Q: What does r²SCAN give for cubic N₇OTi₈ (Fm-3m)?
A: The compression modulus is 284 GPa.

Task: estimate the r²SCAN result for monoclinic NbO₄Ta (C2/m).
Answer: compression modulus 188 GPa

Task: estimate the r2SCAN+rVV10 result for monoclinic tetrachlorogermane (P2₁/c).
Answer: compression modulus 8 GPa

Q: What does GGA-PBEsol give for Cu6Zn2Ge (P-1)?
A: The compression modulus is 143 GPa.

Task: estimate the r2SCAN+rVV10 result for rhombohedral Br₂Sr₂Te (R-3m).
Answer: compression modulus 19 GPa

Task: estimate the r²SCAN result for MgHgS2 (P-4m2).
Answer: compression modulus 59 GPa

Q: What does r²SCAN give for monoclinic lithium metavanadate (P2₁/c)?
A: The compression modulus is 46 GPa.

Task: estimate the r²SCAN result for rhombohedral InS₃Sc (R3c).
Answer: compression modulus 85 GPa

Task: estimate the r2SCAN+rVV10 result for orthorhombic AgSeTl (Pnma).
Answer: compression modulus 52 GPa

Q: What does GGA-PBEsol give for orthorhombic La₂Te (Pnma)?
A: The compression modulus is 45 GPa.

Task: estimate the r²SCAN result for VMo (Cmmm).
Answer: compression modulus 234 GPa

Task: estimate the r²SCAN result for NiRh2S4 (Fd-3m).
Answer: compression modulus 103 GPa